First-principles data

SrCa₂Ag₂Al₇ (R-3m, rhombohedral), (10-11) slab, terminated by a half layer of Sr over Al
functional: r²SCAN
tensile surface stress τ averaged over in-plane directions: 1.0 N/m

olivine-type Ca₂SiSe₄, (110) slab, terminated by Se over Se
functional: r²SCAN+rVV10
surface energy γ: 0.8 J/m2

BaNi₂P₂ (I4/mmm, tetragonal), (103) slab, terminated by Ni over BaP₂
functional: r²SCAN
tensile surface stress τ averaged over in-plane directions: 0.2 N/m

LaSb₃Te₆ (P2₁/m, monoclinic)
functional: r²SCAN+rVV10 with HSE06 band edges
p-type doping limit above the VBM: -0.20 eV
n-type pinning energy below the conduction band minimum: 0.31 eV

IrP₃O₉ (P-1, triclinic), (001) slab, terminated by a half layer of Ir over O
functional: r²SCAN
E_CBM − ESS (lowest unoccupied surface state): 2.43 eV
tensile surface stress τ averaged over in-plane directions: 0.0 N/m

BaCrS₂ (P4/nmm, tetragonal), neutral V_S defect, 2a site (0.75, 0.25, 0), S-rich conditions
functional: r²SCAN
formation energy before relaxation: 3.85 eV
change in total magnetization: 1.9 μ_B

BaFe₂As₂ (I4/mmm, tetragonal), (001) slab, terminated by a half layer of Ba over As
functional: r²SCAN
site-projected magnetic moment of the outermost Fe atoms: 2.93 μ_B

thortveitite-type Sc₂Si₂O₇, Al_Si defect
functional: HSE06
(0/+) CTL above the VBM: 0.53 eV
(0/+) CTL below the CBM: 5.86 eV
(-/0) CTL above the VBM: 1.07 eV
(-/0) CTL below the CBM: 5.32 eV